BaSr3SiGe3 (Pmm2) / PET-MAD-S 1.6 (machine-learned potential) / lowest optical phonon at the zone centre (negative if imaginary) 45.88 cm⁻¹
LaBi2O4Br (P4/mmm), -0.8% uniaxial strain along [100] / DFT-r2SCAN / lowest optical phonon at the zone centre (negative if imaginary) 52.79 cm⁻¹ / mean electronic relative permittivity 5.455 / long-wavelength refractive index (mean over directions) 2.336
La2Co4Ge3As (Amm2), on the lattice of La2Co4Sb3As / MACE-MPA-0 (machine-learned potential) / lowest optical phonon at the zone centre (negative if imaginary) 51.36 cm⁻¹
CuSn5 (Cmmm), on the lattice of AgSn5 / PET-OMat-S (machine-learned potential) / lowest optical phonon at the zone centre (negative if imaginary) -69.27 cm⁻¹
chalcopyrite CuInTe2, [110], [001] shear strain component = +1.8% / CHGNet 0.3.0 (machine-learned potential) / lowest optical phonon at the zone centre (negative if imaginary) 18.20 cm⁻¹
GeSSc (P4/nmm) / DFT-HSE06 / lowest optical phonon at the zone centre (negative if imaginary) -76.11 cm⁻¹
Al2AuGaLa (Imm2) / DFT-PBEsol / lowest optical phonon at the zone centre (negative if imaginary) 67.60 cm⁻¹ / electron-phonon coupling constant λ 0.250 / electrons' mean free path at 300 K 13.94 nm
NOTa (I41md), (001) in-plane biaxial strain of -1.5% / DFT-PBEsol / lowest optical phonon at the zone centre (negative if imaginary) 106.4 cm⁻¹ / mean electronic relative permittivity 7.403 / long-wavelength refractive index (mean over directions) 2.721
Ag4Si (Im-3m) / DFT-PBEsol / lowest optical phonon at the zone centre (negative if imaginary) -50.47 cm⁻¹
Cu4S4Zr (I-42m) / MACE-MPA-0 (machine-learned potential) / lowest optical phonon at the zone centre (negative if imaginary) 73.10 cm⁻¹
FeGe3La (I4mm), (001) in-plane biaxial strain of -2.25% / DFT-r2SCAN / lowest optical phonon at the zone centre (negative if imaginary) 102.3 cm⁻¹
C2N4TaZr5 (P-6m2) / DFT-PBEsol / lowest optical phonon at the zone centre (negative if imaginary) 74.67 cm⁻¹ / resistivity from phonons at 300 K (in the basal plane) 26.83 μΩ cm / resistivity from phonons at 300 K (along c) 19.97 μΩ cm / electron-phonon coupling constant λ 0.346 / electrons' mean free path at 300 K 9.493 nm
C4Mo2NbV (Cmmm) / PET-MAD-S 1.6 (machine-learned potential) / lowest optical phonon at the zone centre (negative if imaginary) -136.1 cm⁻¹
B1 CdSe, (001) in-plane biaxial strain of +2% / DFT-PBEsol / lowest optical phonon at the zone centre (negative if imaginary) 66.04 cm⁻¹
Hg3Mg4S6Se (R3m), at 1 gigapascals / DFT-PBEsol / lowest optical phonon at the zone centre (negative if imaginary) 14.87 cm⁻¹
BiGaGe2Te5 (Cm) / DFT-PBEsol (remark: doubtful: differences from other cells or methods may come from unequal k-meshes, smearings or other settings) / lowest optical phonon at the zone centre (negative if imaginary) -88.14 cm⁻¹